Q: What does r²SCAN give for triclinic Zr5Sn3O16 (space group P1)?
A: The static k value is 20.6.

Task: estimate the r²SCAN result for rhombohedral MgSc2GeO6 (space group R3).
Answer: static k value 14.6